crystal  symmetry  theory  result
Ca5Ir2Zn5  C2/m, monoclinic  r2SCAN meta-GGA  interband ε2 (0.5 eV) 83; interband ε2 (0.75 eV) 48; interband ε2 (1 eV) 30; interband ε2 (1.25 eV) 20; interband ε2 (1.5 eV) 15; interband ε2 (2 eV) 11
YPd2B  P6222, hexagonal  r2SCAN meta-GGA  interband ε2 (3 eV) 9.9; interband ε2 (5 eV) 7.9
Ti3Ir4Al  Pmma, orthorhombic  r2SCAN meta-GGA  interband ε2 (3 eV) 24; interband ε2 (5 eV) 14
ScZrB24  R-3m, rhombohedral  r2SCAN meta-GGA  interband ε2 (0.5 eV) 45; interband ε2 (0.75 eV) 15; interband ε2 (1 eV) 11; interband ε2 (1.25 eV) 6.3; interband ε2 (1.5 eV) 3.2; interband ε2 (2 eV) 3.0
Ca2Rh  I4/mmm, tetragonal  r2SCAN+rVV10  interband ε2 (3 eV) 3.9; interband ε2 (5 eV) 4.7
Ta2PtSe2S4  C2/m, monoclinic  r2SCAN+rVV10  interband ε2 (3 eV) 8.1; interband ε2 (5 eV) 11
Y4AuS2  Cmcm, orthorhombic  r2SCAN meta-GGA  interband ε2 (0.5 eV) 51; interband ε2 (0.75 eV) 30; interband ε2 (1 eV) 25; interband ε2 (1.25 eV) 20; interband ε2 (1.5 eV) 14; interband ε2 (2 eV) 7.5
K4NaMg3F12  Im-3m  r2SCAN meta-GGA  interband ε2 (3 eV) 0.00; interband ε2 (5 eV) 0.00
W2IrPt  Pmm2, orthorhombic  r2SCAN meta-GGA  interband ε2 (0.5 eV) 39; interband ε2 (0.75 eV) 36; interband ε2 (1 eV) 38; interband ε2 (1.25 eV) 30; interband ε2 (1.5 eV) 26; interband ε2 (2 eV) 20
HfRh2  Pnma, orthorhombic  r2SCAN meta-GGA  interband ε2 (3 eV) 18; interband ε2 (5 eV) 15
Sr2RhPt3Sb4  P-4m2, tetragonal  r2SCAN meta-GGA  interband ε2 (0.5 eV) 39; interband ε2 (0.75 eV) 34; interband ε2 (1 eV) 28; interband ε2 (1.25 eV) 24; interband ε2 (1.5 eV) 18; interband ε2 (2 eV) 10
Sc3GaAl2  P4/mmm, tetragonal  r2SCAN meta-GGA  interband ε2 (3 eV) 16; interband ε2 (5 eV) 6.4
Mg2Au  P-62m, hexagonal  r2SCAN meta-GGA  interband ε2 (3 eV) 5.4; interband ε2 (5 eV) 2.0
RbAl2Br8  C2/m, monoclinic  r2SCAN+rVV10  interband ε2 (3 eV) 0.02; interband ε2 (5 eV) 0.10
Hf3Zn2  P4/mmm, tetragonal  r2SCAN meta-GGA  interband ε2 (0.5 eV) 40; interband ε2 (0.75 eV) 40; interband ε2 (1 eV) 41; interband ε2 (1.25 eV) 26; interband ε2 (1.5 eV) 23; interband ε2 (2 eV) 23
PtAg3  P-6m2, hexagonal  r2SCAN meta-GGA  interband ε2 (0.5 eV) 37; interband ε2 (0.75 eV) 26; interband ε2 (1 eV) 32; interband ε2 (1.25 eV) 15; interband ε2 (1.5 eV) 9.4; interband ε2 (2 eV) 7.6
La2Cu4SnGe3  P-4m2, tetragonal  r2SCAN meta-GGA  interband ε2 (0.5 eV) 59; interband ε2 (0.75 eV) 27; interband ε2 (1 eV) 17; interband ε2 (1.25 eV) 15; interband ε2 (1.5 eV) 16; interband ε2 (2 eV) 18
Ba5Mg4Zn4  I4/m, tetragonal  r2SCAN meta-GGA  interband ε2 (3 eV) 9.0; interband ε2 (5 eV) 2.5
MgCo2B2  Fddd, orthorhombic  r2SCAN meta-GGA  interband ε2 (3 eV) 13; interband ε2 (5 eV) 8.0
Ca2CuZn  P4/mmm  r2SCAN meta-GGA  interband ε2 (0.5 eV) 35; interband ε2 (0.75 eV) 16; interband ε2 (1 eV) 5.9; interband ε2 (1.25 eV) 3.6; interband ε2 (1.5 eV) 4.2; interband ε2 (2 eV) 4.6
Mg3Cu13  P4mm, tetragonal  r2SCAN meta-GGA  interband ε2 (0.5 eV) 186; interband ε2 (0.75 eV) 47; interband ε2 (1 eV) 17; interband ε2 (1.25 eV) 8.3; interband ε2 (1.5 eV) 4.6; interband ε2 (2 eV) 4.2
Mg2MoPd9  P4/mmm, tetragonal  r2SCAN meta-GGA  interband ε2 (3 eV) 17; interband ε2 (5 eV) 5.6
Zr3NiRh2Al3  P-62m, hexagonal  r2SCAN meta-GGA  interband ε2 (0.5 eV) 44; interband ε2 (0.75 eV) 24; interband ε2 (1 eV) 26; interband ε2 (1.25 eV) 39; interband ε2 (1.5 eV) 32; interband ε2 (2 eV) 28
MgAgAu4Al2  R-3m  r2SCAN meta-GGA  interband ε2 (0.5 eV) 52; interband ε2 (0.75 eV) 39; interband ε2 (1 eV) 24; interband ε2 (1.25 eV) 17; interband ε2 (1.5 eV) 16; interband ε2 (2 eV) 20
Pd2TiGe  I4/mmm, tetragonal  r2SCAN meta-GGA  interband ε2 (3 eV) 19; interband ε2 (5 eV) 7.4
Hf4Cu2S  C2/m, monoclinic  r2SCAN meta-GGA  interband ε2 (0.5 eV) 60; interband ε2 (0.75 eV) 44; interband ε2 (1 eV) 34; interband ε2 (1.25 eV) 29; interband ε2 (1.5 eV) 22; interband ε2 (2 eV) 16
ordered Mg0.375Zn0.625  Cmmm, orthorhombic  r2SCAN meta-GGA  interband ε2 (3 eV) 4.8; interband ε2 (5 eV) 1.3
Sc3ZrSb4  Cmmm, orthorhombic  r2SCAN+rVV10  interband ε2 (3 eV) 14; interband ε2 (5 eV) 7.8
Zr2Fe3Ni  P63/mmc, hexagonal  r2SCAN meta-GGA  interband ε2 (0.5 eV) 81; interband ε2 (0.75 eV) 58; interband ε2 (1 eV) 66; interband ε2 (1.25 eV) 51; interband ε2 (1.5 eV) 39; interband ε2 (2 eV) 29
Y4Al5Si2  P2/m, monoclinic  r2SCAN meta-GGA  interband ε2 (0.5 eV) 63; interband ε2 (0.75 eV) 40; interband ε2 (1 eV) 34; interband ε2 (1.25 eV) 27; interband ε2 (1.5 eV) 20; interband ε2 (2 eV) 20
LuNi2Ge2  I4/mmm, tetragonal  r2SCAN meta-GGA  interband ε2 (0.5 eV) 52; interband ε2 (0.75 eV) 35; interband ε2 (1 eV) 23; interband ε2 (1.25 eV) 14; interband ε2 (1.5 eV) 11; interband ε2 (2 eV) 9.7
Ag2AuBi  P4/mmm, tetragonal  r2SCAN meta-GGA  interband ε2 (0.5 eV) 18; interband ε2 (0.75 eV) 17; interband ε2 (1 eV) 24; interband ε2 (1.25 eV) 27; interband ε2 (1.5 eV) 22; interband ε2 (2 eV) 14